First-principles data

Calculations on an O atom (bonded to 2 Ga and 2 Zn at 1.85 to 2.23 Å) in amorphous InGaZnO4 of low density (5.24 g/cm³) (defect-free, quenched sample 7) with r²SCAN with semicore states (remark: such values missed their lab check; a learned potential made the glass) yield a C_Q(¹⁷O) of 3.05 MHz.